Calculated properties

Within r2SCAN, interstitial F in hexagonal Ti5Si3 (titanium silicide) (P63/mcm) (most stable position, F coordination: 6 Ti) is found to have a minimum F-Ti distance of 2.31 angstrom and a separation of the fluorine atom from the closest ideal F-neighboring titanium lattice site of 2.26 angstrom.